| Crystal | Space group | Method | Remark | Result | experiment |
|---|---|---|---|---|---|
| tetragonal Na2TcPb | P4/nmm, #129 | r²SCAN | - | largest atomic moment 0.72 μB; magnetisation 0.00 T; size of the spin polarisation at Fermi level 0.00 %; lead of parallel spins over the best other order -4 meV per magnetic atom | - |
| orthorhombic CrSi3 | Pmma, #51 | r²SCAN | the magnetic order is undecided | largest atomic moment 1.36 μB; magnetisation 0.00 T; size of the spin polarisation at Fermi level 0.00 %; lead of parallel spins over the best other order -2 meV per magnetic atom | - |
| monoclinic Ta3Ni2Ga | C2/m, #12 | r²SCAN | the magnetic order is undecided | largest atomic moment 0.29 μB; magnetisation 0.05 T; size of the spin polarisation at Fermi level 5 %; lead of parallel spins over the best other order 0.0 meV per magnetic atom | - |
| Mn2VS3 | Cm | r2SCAN+rVV10 | - | largest atomic moment 4.02 μB; magnetisation 0.00 T; lead of parallel spins over the best other order -196 meV per magnetic atom | - |
| orthorhombic TiP3N6 | Pca21, #29 | r2SCAN+rVV10 | - | largest atomic moment 0.67 μB; magnetisation 0.00 T; lead of parallel spins over the best other order -1 meV per magnetic atom | - |
| tetragonal KNb2Fe4P4 | I4/mmm, #139 | r²SCAN | - | largest atomic moment 2.45 μB; magnetisation 0.00 T; size of the spin polarisation at Fermi level 0.00 %; lead of parallel spins over the best other order -28 meV per magnetic atom | - |
| K3BaNb2As4 | Cm | r²SCAN | the magnetic order is undecided | largest atomic moment 0.33 μB; magnetisation 0.00 T; lead of parallel spins over the best other order -1 meV per magnetic atom | - |
| rhombohedral HfNbWFe3 | R3m, #160 | r²SCAN | - | largest atomic moment 2.44 μB; magnetisation 0.00 T; size of the spin polarisation at Fermi level 0.00 %; lead of parallel spins over the best other order -97 meV per magnetic atom | - |
| cubic LuCu7O12 | Im-3, #204 | r2SCAN+U | - | largest atomic moment 0.88 μB; magnetisation 0.00 T; size of the spin polarisation at Fermi level 0.00 %; lead of parallel spins over the best other order -157 meV per magnetic atom | - |
| tetragonal iron(II,III) oxide (Fe3O4) | P41, #76 | r2SCAN+U | - | largest atomic moment 3.92 μB; magnetisation 0.62 T; lead of parallel spins over the best other order -201 meV per magnetic atom | Fe3O4 (Fd-3m): ordered moment = 4 μB (powder, for Fe, 298 K, A (tetrahedral) site, room temperature uncertain); Fe3O4 (inverse spinel, Fd-3m): saturation magnetisation = 0.603 T (saturation) |
| TiNb2O5 | R-3 | r2SCAN+U | the magnetic order is undecided | largest atomic moment 0.10 μB; magnetisation 0.02 T | - |
| triclinic La2NbAg | P-1, #2 | r²SCAN | the magnetic order is undecided | largest atomic moment 0.30 μB; magnetisation 0.12 T; size of the spin polarisation at Fermi level 12 %; lead of parallel spins over the best other order 0.0 meV per magnetic atom | - |
| Ni2Si3O6(CO3)2 | C2/m | r2SCAN+U | - | largest atomic moment 1.68 μB; magnetisation 0.00 T; lead of parallel spins over the best other order -12 meV per magnetic atom | - |
| hexagonal GaTi3O6 | P63/mcm, #193 | r2SCAN+U | - | largest atomic moment 0.60 μB; magnetisation 0.00 T; lead of parallel spins over the best other order -3 meV per magnetic atom | - |
| Mn13Ir7 | P4/m | r²SCAN | - | largest atomic moment 3.71 μB; magnetisation 0.49 T; size of the spin polarisation at Fermi level 36 %; lead of parallel spins over the best other order -390 meV per magnetic atom | - |
| SrSc2IrO6 | P1 | r²SCAN | the magnetic order is undecided | largest atomic moment 0.76 μB; magnetisation 0.00 T; size of the spin polarisation at Fermi level 0.00 %; lead of parallel spins over the best other order -3 meV per magnetic atom | - |
| orthorhombic vanadium(III) oxyfluoride (VOF) | Pmn21, #31 | r2SCAN+U | - | largest atomic moment 1.52 μB; magnetisation 0.71 T; lead of parallel spins over the best other order 4 meV per magnetic atom | - |
| Mg3Ni3Rh8Ga2 | Pm-3m | r²SCAN | - | largest atomic moment 1.21 μB; magnetisation 0.37 T; size of the spin polarisation at Fermi level 12 %; lead of parallel spins over the best other order 87 meV per magnetic atom | - |
| tetragonal Mn3Ni2Be20Al5 | I-4m2, #119 | r²SCAN | - | largest atomic moment 2.61 μB; magnetisation 0.00 T; size of the spin polarisation at Fermi level 0.00 %; lead of parallel spins over the best other order -68 meV per magnetic atom | - |
| triclinic Lu2NiO4 | P-1, #2 | r2SCAN+U | - | largest atomic moment 1.68 μB; magnetisation 0.00 T; lead of parallel spins over the best other order -34 meV per magnetic atom | - |
| orthorhombic GdSc3O6 | Pnma, #62 | r²SCAN | the magnetic order is undecided | largest atomic moment 6.86 μB; magnetisation 0.00 T; lead of parallel spins over the best other order 0.0 meV per magnetic atom | - |
| tetragonal Fe3H | P-4m2, #115 | r²SCAN | - | largest atomic moment 2.86 μB; magnetisation 2.42 T; size of the spin polarisation at Fermi level 34 %; lead of parallel spins over the best other order 102 meV per magnetic atom | - |
| tetragonal TaTcO4 | I41md, #109 | HSE06 | - | largest atomic moment 1.14 μB; magnetisation 0.00 T; lead of parallel spins over the best other order -115 meV per magnetic atom | - |
| CsFeBP3O11 | Pnma | r2SCAN+U | - | largest atomic moment 4.09 μB; magnetisation 0.00 T; lead of parallel spins over the best other order -15 meV per magnetic atom | - |